First-principles data

* Al2CuNi3 (P4/mmm, No. 123): HSE06 energy of formation -0.48 eV per atom